Calculated properties

Ta<sub>2</sub>RuSi<sub>2</sub>(100) (space group C2/m), 8.6-Å-thick slab
functional: r²SCAN-L
remark: doubtful: it includes the strain energy of another functional's geometry
surface energy per unit area: 2.12 J/m^2

LaYGaAl (space group F-43m), neutral point defect La<sub>Y</sub>, 32-atom supercell, referenced to the pure elements
functional: r2SCAN meta-GGA
formation energy E<sub>f</sub>: 0.23 eV

BaAu<sub>2</sub>SnSe<sub>2</sub>S<sub>2</sub> (space group C2)
functional: DD-RSH-CAM
calculated VBM–CBM gap: 2.24 eV

La<sub>3</sub>Ir<sub>7</sub>Pd<sub>2</sub> (space group C2/m), point defect Pt<sub>Ir</sub> (6-fold site), 1 of 21 replaced
functional: r²SCAN+D3(BJ)+SOC
remark: doubtful: it includes the strain energy of another functional's geometry
energy of substitution: -0.68 eV

Ba<sub>3</sub>Bi<sub>4</sub>O<sub>12</sub> (space group Im-3), neutral point defect v<sub>Ba</sub>, 38-site supercell
functional: HSE03
near-Fermi-level density of states (DOS, window half-width ≈ 0.4 eV): 0.058 states/eV per atom

Sc4BiAsSe2 (space group P2/m), neutral Sc vacancy (next to 1 As, 2 Bi and 3 Se), 32-atom cell, from the pure elements
functional: DFT-LDA
remark: doubtful: it includes the strain energy of another functional's geometry
formation energy E<sub>f</sub>: 2.02 eV

HfZrNb<sub>2</sub>N<sub>4</sub> (space group P3m1), neutral point defect v<sub>Hf</sub>, 32-site supercell
functional: r2SCAN meta-GGA
avg. 1NN radial relaxation around the defect (+ outward, − inward): 0.080 angstrom
displacement d<sub>max</sub> of the most displaced host atom: 0.088 angstrom

Cu<sub>3</sub>Sn (space group P6<sub>3</sub>/mmc), point defect Pb<sub>Cu</sub>, 1 of 18 replaced
functional: r²SCAN+SOC
near-Fermi-level density of states (DOS, window half-width ≈ 0.4 eV): 0.254 states/eV per atom